DFT results

| Formula | System | Functional | Remark | Minimum interatomic distance between O of the adsorbed molecule and Ti of the substrate surface [Å] | z(Ru, precursor) − z(top heavy atom, undisturbed layer) [Å] | net charge of the adsorbed molecule by Bader charge analysis [e] |
|---|---|---|---|---|---|---|
| bare TiN(100) surface | tricarbonyl(trimethylenemethane)ruthenium adsorbed on a full inhibitor layer of 1,2,4-triazole (bound by triazole → C2H2N3* + ½ H2; 5.6 per nm²), less one molecule per cell,, 1.78 nm² supercell | r2SCAN+rVV10 | - | 2.63 | 1.3 | 0.01 |
| bare C54-TiSi2(001) | tricarbonyl(trimethylenemethane)ruthenium adsorbed on a full inhibitor layer of 3-hexyne (bound by hexyne → C6H9* + H*; 2.6 per nm²), less one molecule per cell,, 1.57 nm² cell | r2SCAN+rVV10 | the slab has a lower form | 2.31 | 0.8 | -0.15 |